Calculated properties

1. SnPdTe3Se (P3m1), -0.75% biaxial strain in the (0001) plane: PBEsol near-Fermi-level density of states (DOS, window half-width ≈ 0.2 eV) 0.469 states/eV per atom, strain energy 0.765 meV per atom, average in-plane normal stress (+ tensile, − compressive) -0.654 GPa
2. H-type lanthanum pyrosilicate, -0.75% uniaxial strain along [010]: PBEsol lowest optical phonon frequency at Γ (imaginary shown as negative) 48.99 cm^-1, ⟨ε∞⟩ 3.771, orientationally averaged refractive index in the long-wavelength limit 1.942; vs experiment: unstrained La2Si2O7 (phase not stated): refractive index 1.752 (at 589 nm, least principal value)